Calculated properties

Formula & Space group & Case & Functional & Remark & Result \\
\hline
aluminum nitride & - & nitrogen vacancies, q = +1, n$_{def}$ = 1 × 10²⁰ cm⁻³, no scattering by free carriers & r2SCAN + T-matrix and Boltzmann transport & this method missed its lab check on dopants that give free carriers; the defect's scattering is probably a little low; a lower structure may have been missed; this charge state may not be the stable one & lattice thermal conductivity at 300 K (perpendicular to c) 190 W/(m K); lattice thermal conductivity at 300 K (along c) 173 W/(m K) \\
monoclinic hafnium oxide & - & substitutional F on the O site, O_3c site, defect charge -1, scattering by carriers omitted, directional average & PBEsol (partly with r2SCAN force constants) + T-matrix and Boltzmann transport & the same calculation in r2SCAN missed its lab check on dopants that give free carriers; the defect's scattering is probably a little low; the change in the bonds probably reaches beyond the atoms calculated; the host's anharmonic force constants fit less well than usual; sensitive to a small gap between the defect's levels & lattice thermal conductivity at 300 K (1e17 defects/cm³) 13.1 W/(m K); lattice thermal conductivity at 300 K (1e18 defects/cm³) 13.1 W/(m K); lattice thermal conductivity at 300 K (1e19 defects/cm³) 12.9 W/(m K); lattice thermal conductivity at 300 K (1e20 defects/cm³) 11.1 W/(m K); lattice thermal conductivity at 300 K (1e21 defects/cm³) 6.29 W/(m K) \\
gallium arsenide & - & Si in an interstitial position, q = +2, n$_{def}$ = 1 × 10²⁰ cm⁻³, no scattering by free carriers & HSE06 (partly with r2SCAN force constants) + T-matrix and Boltzmann transport & the same calculation in r2SCAN missed its lab check on dopants that give free carriers; the defect's scattering is probably a little low; from a small supercell, whose images affect the defect strongly & lattice thermal conductivity at 300 K (with only the defect's force-constant change, as if it had no mass) 30.4 W/(m K) \\
4H-silicon carbide & - & substitutional W on the C site, 4H, C h-site, q = 0, off-site relaxed W, akin to an interstitial plus adjacent vacancy, n$_{def}$ = 1 × 10^20 cm^-3, directional average & HSE06 (partly with r2SCAN force constants) + T-matrix and Boltzmann transport & the same calculation in r2SCAN missed its lab check; from a small supercell, whose images affect the defect strongly & lattice thermal conductivity at 300 K (with only the defect's mass change) 138 W/(m K); lattice thermal conductivity at 300 K (with only the defect's force-constant change) 230 W/(m K) \\
zinc-blende InAs & F-43m & vacancy on In's site, charge -3, no free-carrier scattering, 1e20 defects/cm³ & r2SCAN + T-matrix and Boltzmann transport & this method missed its lab check on dopants that give free carriers; the defect's scattering is probably a little low; the host's gap nearly or wholly closes in this functional; a lower structure may have been missed; this charge state may not be the stable one & lattice thermal conductivity at 300 K (free paths limited by boundaries to 20 nm) 2.09 W/(m K); lattice thermal conductivity at 300 K (free paths limited by boundaries to 100 nm) 3.41 W/(m K); lattice thermal conductivity at 300 K (free paths limited by boundaries to 1000 nm) 5.54 W/(m K) \\
bixbyite indium oxide & Ia-3, No. 206 & substitutional Be on the In site, In site with C2 symmetry, -1 charge state, Be off-center, free-carrier scattering neglected, defect concentration 1×10²⁰ cm⁻³ & HSE06 (partly with r2SCAN force constants) + T-matrix and Boltzmann transport & the same calculation in r2SCAN missed its lab check on dopants that give free carriers; the defect's scattering is probably a little low & lattice thermal conductivity at 300 K (with only the defect's force-constant change) 10.4 W/(m K) \\
beta-gallium oxide & C2/m, No. 12 & H in an interstitial position, charge state +1, free-carrier scattering neglected, defect concentration 1×10²⁰ cm⁻³, lattice parameters b < c < a & PBEsol (partly with r2SCAN force constants) + T-matrix and Boltzmann transport & the same calculation in r2SCAN missed its lab check on dopants that give free carriers; the defect's scattering is probably a little low; rough, as an atom is too loosely held to be harmonic & lattice thermal conductivity at 300 K (along a) 11.1 W/(m K); lattice thermal conductivity at 300 K (along b) 18.8 W/(m K); lattice thermal conductivity at 300 K (perpendicular to a and b) 14.5 W/(m K) \\
indium gallium zinc oxide & R3m, No. 160 & substitutional B on the Zn site, modeled as ordered, 1 x 10^20 defects per cm^3 of charge +1, ignoring phonon scattering by free carriers, mean over all directions & PBEsol (partly with r2SCAN force constants) + T-matrix and Boltzmann transport & the same calculation in r2SCAN missed its lab check on dopants that give free carriers; the defect's scattering is probably a little low; the real, disordered material conducts heat much less well & lattice thermal conductivity at 300 K (with only the defect's force-constant change) 18.9 W/(m K) \\
β-silicon nitride & - & substitutional Al on the Si site, charge state -1, free-carrier scattering neglected, defect concentration 1 × 10²⁰ cm⁻³, directionally averaged & HSE06 (partly with r2SCAN force constants) + T-matrix and Boltzmann transport & the same calculation in r2SCAN missed its lab check on dopants that give free carriers; the defect's scattering is probably a little low; this method makes the pure crystal's conductivity far too high & lattice thermal conductivity at 300 K (with only the defect's force-constant change) 160 W/(m K) \\
zinc-blende InP & F-43m & O on P's site, charge -1, no free-carrier scattering, 1e20 defects/cm³ & HSE06 (partly with r2SCAN force constants) + T-matrix and Boltzmann transport & the same calculation in r2SCAN missed its lab check on dopants that give free carriers; the defect's scattering is probably a little low; from a small supercell, whose images affect the defect strongly & lattice thermal conductivity at 300 K (free paths limited by boundaries to 20 nm) 3.75 W/(m K); lattice thermal conductivity at 300 K (free paths limited by boundaries to 100 nm) 8.47 W/(m K); lattice thermal conductivity at 300 K (free paths limited by boundaries to 1000 nm) 18.0 W/(m K) \\
MgO & Fm-3m & N on O's site, neutral, 1 unpaired electron & r2SCAN + T-matrix and Boltzmann transport & this method missed its lab check; leaves out scattering by the defect's spin or reorientation; the change in the bonds probably reaches beyond the atoms calculated & lattice thermal conductivity at 300 K (1e17 defects/cm³) 53.8 W/(m K); lattice thermal conductivity at 300 K (1e18 defects/cm³) 53.6 W/(m K); lattice thermal conductivity at 300 K (1e19 defects/cm³) 52.3 W/(m K); lattice thermal conductivity at 300 K (1e20 defects/cm³) 44.2 W/(m K); lattice thermal conductivity at 300 K (1e21 defects/cm³) 24.2 W/(m K) \\
c-boron nitride & - & substitutional Cl on the N site, q = +1, 1 unpaired spin, without phonon-carrier scattering & PBEsol (partly with r2SCAN force constants) + T-matrix and Boltzmann transport & the same calculation in r2SCAN missed its lab check on dopants that give free carriers; the defect's scattering is probably a little low; leaves out scattering by the defect's spin or reorientation; rough, as a distortion around the defect is nearly unstable; rough, as it relaxed to another structure than r2SCAN's; that move may be an artifact of one k-point & lattice thermal conductivity at 300 K (1e17 defects/cm³) 865 W/(m K); lattice thermal conductivity at 300 K (1e18 defects/cm³) 835 W/(m K); lattice thermal conductivity at 300 K (1e19 defects/cm³) 681 W/(m K); lattice thermal conductivity at 300 K (1e20 defects/cm³) 321 W/(m K); lattice thermal conductivity at 300 K (1e21 defects/cm³) 86.5 W/(m K) \\
alpha-alumina & R-3c, No. 167 & substitutional Y on the Al site, neutral point defects, number density 1·10²⁰ cm⁻³ & PBEsol (partly with r2SCAN force constants) + T-matrix and Boltzmann transport & the same calculation in r2SCAN missed its lab check & lattice thermal conductivity at 300 K (perpendicular to c) 26.4 W/(m K); lattice thermal conductivity at 300 K (along c) 26.0 W/(m K) \\
C & Fd-3m & Cu on C's site, neutral, 3 unpaired electrons & PBEsol (partly with r2SCAN force constants) + T-matrix and Boltzmann transport & the same calculation in r2SCAN missed its lab check; leaves out scattering by the defect's spin or reorientation; from a small supercell, whose images affect the defect strongly & lattice thermal conductivity at 300 K (1e17 defects/cm³) 2290 W/(m K); lattice thermal conductivity at 300 K (1e18 defects/cm³) 2150 W/(m K); lattice thermal conductivity at 300 K (1e19 defects/cm³) 1560 W/(m K); lattice thermal conductivity at 300 K (1e20 defects/cm³) 594 W/(m K) \\
silicon & - & Zn in an interstitial position, charge-neutral & r2SCAN + T-matrix and Boltzmann transport & this method missed its lab check & lattice thermal conductivity at 300 K (1e17 defects/cm³) 164 W/(m K); lattice thermal conductivity at 300 K (1e18 defects/cm³) 159 W/(m K); lattice thermal conductivity at 300 K (1e19 defects/cm³) 133 W/(m K); lattice thermal conductivity at 300 K (1e20 defects/cm³) 75.9 W/(m K); lattice thermal conductivity at 300 K (1e21 defects/cm³) 28.5 W/(m K) \\
aluminum antimonide & - & substitutional B on the Sb site, q = -2, n$_{def}$ = 1 × 10²⁰ cm⁻³, no scattering by free carriers & PBEsol (partly with r2SCAN force constants) + T-matrix and Boltzmann transport & the same calculation in r2SCAN missed its lab check on dopants that give free carriers & lattice thermal conductivity at 300 K (with only the defect's mass change) 26.3 W/(m K) \\
aluminum arsenide & - & substitutional O on the As site, 1×10²⁰ cm⁻³ defects in the +1 charge state, O displaced from the lattice site on relaxation, without phonon–carrier scattering & PBEsol (partly with r2SCAN force constants) + T-matrix and Boltzmann transport & the same calculation in r2SCAN missed its lab check on dopants that give free carriers; the defect's scattering is probably a little low & lattice thermal conductivity at 300 K (with only the defect's force-constant change) 26.4 W/(m K) \\
rutile GeO2 & P42/mnm & Ga on Ge's site, charge -1, no free-carrier scattering, 1e20 defects/cm³, averaged over directions & HSE06 (partly with r2SCAN force constants) + T-matrix and Boltzmann transport & the same calculation in r2SCAN missed its lab check on dopants that give free carriers; the defect's scattering is probably a little low & lattice thermal conductivity at 300 K (with only the defect's force-constant change) 50.1 W/(m K) \\
wurtzite GaN & P63mc & interstitial Ni, charge +2, 2 unpaired electrons, no free-carrier scattering, 1e20 defects/cm³, averaged over directions & r2SCAN + T-matrix and Boltzmann transport & this method missed its lab check on dopants that give free carriers; the defect's scattering is probably a little low; leaves out scattering by the defect's spin or reorientation & lattice thermal conductivity at 300 K (with only the defect's force-constant change, as if it had no mass) 127 W/(m K) \\
cubic boron arsenide & - & P in an interstitial position, charge state -1, free-carrier scattering neglected & HSE06 (partly with r2SCAN force constants) + T-matrix and Boltzmann transport & the same calculation in r2SCAN missed its lab check on dopants that give free carriers; from a small supercell, whose images affect the defect strongly & lattice thermal conductivity at 300 K (1e17 defects/cm³) 1580 W/(m K); lattice thermal conductivity at 300 K (1e18 defects/cm³) 1240 W/(m K); lattice thermal conductivity at 300 K (1e19 defects/cm³) 481 W/(m K); lattice thermal conductivity at 300 K (1e20 defects/cm³) 137 W/(m K); lattice thermal conductivity at 300 K (1e21 defects/cm³) 57.0 W/(m K) \\
gallium phosphide & - & substitutional Si on the P site, q = -1, n$_{def}$ = 1 × 10²⁰ cm⁻³, no scattering by free carriers & PBEsol (partly with r2SCAN force constants) + T-matrix and Boltzmann transport & the same calculation in r2SCAN missed its lab check on dopants that give free carriers & lattice thermal conductivity at 300 K (with only the defect's mass change) 96.7 W/(m K) \\
zinc-blende GeSi & - & substitutional Fe on the Ge site, modeled as ordered, net defect charge -1 e, total spin 1/2, scattering by free carriers omitted & HSE06 (partly with r2SCAN force constants) + T-matrix and Boltzmann transport & the same calculation in r2SCAN missed its lab check on dopants that give free carriers; leaves out scattering by the defect's spin or reorientation; rough, as its electronic state depends on the k-points; the real, disordered material conducts heat much less well & lattice thermal conductivity at 300 K (1e17 defects/cm³) 129 W/(m K); lattice thermal conductivity at 300 K (1e18 defects/cm³) 113 W/(m K); lattice thermal conductivity at 300 K (1e19 defects/cm³) 75.5 W/(m K); lattice thermal conductivity at 300 K (1e20 defects/cm³) 30.5 W/(m K); lattice thermal conductivity at 300 K (1e21 defects/cm³) 7.97 W/(m K) \\
rutile SnO2 & P42/mnm & Li on Sn's site, charge -3, no free-carrier scattering, averaged over directions & HSE06 (partly with r2SCAN force constants) + T-matrix and Boltzmann transport & the same calculation in r2SCAN missed its lab check on dopants that give free carriers; the defect's scattering is probably a little low & lattice thermal conductivity at 300 K (1e17 defects/cm³) 47.7 W/(m K); lattice thermal conductivity at 300 K (1e18 defects/cm³) 47.4 W/(m K); lattice thermal conductivity at 300 K (1e19 defects/cm³) 44.5 W/(m K); lattice thermal conductivity at 300 K (1e20 defects/cm³) 30.6 W/(m K); lattice thermal conductivity at 300 K (1e21 defects/cm³) 12.6 W/(m K) \\
zinc-blende AlP & F-43m & H on P's site, charge +2, H relaxed off the site, no free-carrier scattering, 1e20 defects/cm³ & r2SCAN + T-matrix and Boltzmann transport & this method missed its lab check on dopants that give free carriers & lattice thermal conductivity at 300 K (with only the defect's mass change) 80.8 W/(m K) \\